DFT results

At the RPBE on rescaled r²SCAN geometries level, a free-standing 1.17 nm diameter [100] nanowire of AuAl2 (Fm-3m) (36 atoms per repeat, as Al24Au12) (remark: this method missed its lab check on elements' work functions; partly reconstructed from the ideal cut) shows a work function of 4.34 eV.
At the rev-vdW-DF2 level, an adlayer of EtCp on Al-terminated NiAl(100) (simulation cell of 1.0 nm² in the surface plane) (remark: at best metastable in rev-vdW-DF2; a forced packing, past saturation) shows a surface work function at 5.0 adsorbates/nm² of 3.41 eV and an average QTAIM (Bader) charge per adsorbate at 5.0 nm⁻² of -1.04 e.
At the PBEsol on rescaled r²SCAN geometries level, a free-standing 3.04 nm thick (112) film of TaP (I41md) (28 atomic layers, unlike faces with the top one Ta-terminated) (remark: this method missed its lab check on elements' work functions) shows an electron work function W, mean of the top and bottom sides of 4.22 eV.
At the PBEsol on rescaled r²SCAN geometries level, a freestanding 1.62-nm-diameter nanowire oriented along the [110] direction of TaAs (I4_1md, No. 109) (Ta29As29 per period, 58 atoms in total) (remark: this method missed its lab check on elements' work functions; partly reconstructed from the ideal cut; a lower structure may have been missed) shows a work function of 4.56 eV.
According to rev-vdW-DF2, an adlayer of atomic I on Al-terminated D023-ZrAl3(110) (1.47 nm² cell) has a surface work function at 4.1 adsorbates/nm² of 4.56 eV, an average QTAIM (Bader) charge per adsorbate at 4.1 nm⁻² of -0.70 e, a surface work function at 4.8 adsorbates/nm² of 4.83 eV, an average QTAIM (Bader) charge per adsorbate at 4.8 nm⁻² of -0.69 e, a surface work function at 5.4 adsorbates/nm² of 4.79 eV and an average QTAIM (Bader) charge per adsorbate at 5.4 nm⁻² of -0.67 e.
According to RPBE//r²SCAN+rVV10, initially bare ZrN(100), after adsorbing 14.3 H per nm² (0.84 nm² cell) (remark: a rebuilt layer, which a real surface needn't reach) has a work function Φ of 3.64 eV and a work function change relative to the unmodified surface of 1.51 eV.
At the rev-vdW-DF2 level, an adlayer of chd on Ir(100) (1.19 nm² cell, chd: 1,3-cyclohexadiene) shows a surface work function at 3.4 adsorbates/nm² of 4.06 eV and an average QTAIM (Bader) charge per adsorbate at 3.4 nm⁻² of -0.24 e.
At the RPBE//r²SCAN+rVV10 level, initially clean Ta(110) after adsorption of 4.3 O atoms per nm² (lateral cell area of 0.92 nm²) (remark: r2SCAN+rVV10 missed its lab check on level shifts) shows a work function Φ of 4.11 eV and a work function change relative to the unmodified surface of -0.52 eV.
At the rev-vdW-DF2 level, an adlayer of atomic Si on Al/Cu-terminated η2-CuAl(001) (axes b < c < a) (1.23 nm² cell) (remark: lies above a mixture of thinner and denser layers in rev-vdW-DF2) shows a surface work function at 8.1 adsorbates/nm² of 4.60 eV and an average QTAIM (Bader) charge per adsorbate at 8.1 nm⁻² of -0.41 e.
According to r2SCAN meta-GGA, a freestanding 1.01-nm-diameter nanowire oriented along the [100] direction of TiAl (P4/mmm, No. 123) (indices of the four-atom cell, 20 atoms per repeat, Al10Ti10) (remark: this method missed its lab check on elements' work functions; magnetic here, unlike the bulk, perhaps spuriously) has a work function of 3.57 eV.
According to PBEsol on rescaled r²SCAN geometries, a freestanding 1.17-nm-thick (10-10)-oriented thin film of Pd2Al3 (P-3m1, No. 164) (atomic layers: 10, termination: Al on both faces) (remark: this method missed its lab check on elements' work functions) has a work function of 4.03 eV.
According to RPBE on rescaled PBEsol geometries, a freestanding 2.38-nm-thick (0001)-oriented thin film of Co (P6_3/mmc, No. 194) (number of atomic layers N = 12) (remark: this method missed its lab check on elements' work functions) has a work function of 4.73 eV.
According to rev-vdW-DF2, Rh(100) with an adlayer of Al atoms (simulation cell of 1.16 nm² in the surface plane) has a surface work function at 6.9 adsorbates/nm² of 3.99 eV, an average QTAIM (Bader) charge per adsorbate at 6.9 nm⁻² of 1.29 e, a surface work function at 8.6 adsorbates/nm² of 3.93 eV, an average QTAIM (Bader) charge per adsorbate at 8.6 nm⁻² of 1.31 e, a surface work function at 10.3 adsorbates/nm² of 4.17 eV and an average QTAIM (Bader) charge per adsorbate at 10.3 nm⁻² of 1.27 e.
According to rev-vdW-DF2//r²SCAN+rVV10, TiSi2(C54)(001), rearranged from the bare surface, at 15.3 adsorbed Br per nm² (lateral cell area of 1.57 nm²) (remark: a lower structure may exist; a rebuilt layer, which a real surface needn't reach; r2SCAN+rVV10's magnetism here may be an artefact) has a work function Φ of 4.84 eV and a work function change relative to the unmodified surface of 0.26 eV.
At the RPBE//r²SCAN+rVV10 level, initially clean Ag(100) after adsorption of 6.0 O atoms per nm² (lateral cell area of 1.33 nm²) (remark: r2SCAN+rVV10 missed its lab check on level shifts) shows a work function Φ of 4.80 eV and a work function change relative to the unmodified surface of 0.75 eV.
At the rev-vdW-DF2//r²SCAN+rVV10 level, the clean HfN(100) surface after uptake of 9.8 F atoms/nm² (lateral cell area of 0.81 nm²) (remark: a rebuilt layer, which a real surface needn't reach; r2SCAN+rVV10's magnetism here may be an artefact) shows a work function Φ of 5.34 eV and a work function change relative to the unmodified surface of 2.50 eV.